δ-NW, Zn on the W site, 1 out of 18; DFT-PBEsol; DOS near EF (about ±0.4 eV) 0.464 states/eV per atom
Ti3NiS6 (R-3), Pt substituting for Ti (site 2 of 2), 8.33% Pt; vdW-DF-cx; DOS near EF (about ±0.4 eV) 0.525 states/eV per atom
CNNb2 (Cmc21, no. 36); r²SCAN-L; DOS near EF (about ±0.4 eV) 0.542 states/eV per atom
Ag7In (Fm-3m, no. 225), Zn on the In site, 1 out of 4; DFT-r2SCAN; DOS near EF (about ±0.4 eV) 0.242 states/eV per atom